Computed values

Q: What does HSE06+D3(BJ) give for Hf₃TeSe₅ (P31m, trigonal)?
A: The lowest q = 0 optical phonon frequency ν_opt (minus sign if imaginary) is 59.64 cm-1.

Task: estimate the DFT-r2SCAN result for InGa₄N₂As₃ (R3m, rhombohedral) (P = 1.5 GPa).
Answer: lowest q = 0 optical phonon frequency ν_opt (minus sign if imaginary) 35.24 cm-1

Task: estimate the DFT-r2SCAN result for SrBiPO6 (P312).
Answer: lowest q = 0 optical phonon frequency ν_opt (minus sign if imaginary) 113.7 cm-1, ⟨ε_∞⟩ 3.928, orientationally averaged refractive index in the long-wavelength limit 1.982 and optical birefringence (extraordinary minus ordinary) -0.384

Task: estimate the DFT-PBEsol result for KRbSrZn₂Se₄ (Cm, monoclinic).
Answer: lowest q = 0 optical phonon frequency ν_opt (minus sign if imaginary) 48.10 cm-1, ⟨ε_∞⟩ 5.083 and orientationally averaged refractive index in the long-wavelength limit 2.255

Q: What does r2SCAN+D3(BJ) give for HfZrS₄ (P2/m, monoclinic) (-1% axial strain in the [010] direction)?
A: The lowest q = 0 optical phonon frequency ν_opt (minus sign if imaginary) is 21.41 cm-1.

Task: estimate the DFT-r2SCAN result for Ru₂AgCu₃ (Amm2, orthorhombic) (P = 1.5 GPa).
Answer: lowest q = 0 optical phonon frequency ν_opt (minus sign if imaginary) 56.51 cm-1

Task: estimate the DFT-r2SCAN result for Zn₄SSe₃ (P3m1, trigonal) (P = 1.5 GPa).
Answer: lowest q = 0 optical phonon frequency ν_opt (minus sign if imaginary) 44.03 cm-1

Q: What does DFT-r2SCAN give for Ba2AlSbO6 (Fm-3m)?
A: The lowest q = 0 optical phonon frequency ν_opt (minus sign if imaginary) is 142.6 cm-1, the average lattice thermal conductivity at 300 K is 9.120 W/(m·K) and the direction-averaged lattice contribution to the thermal conductivity at 300 K with every element isotopically pure is 9.163 W/(m·K).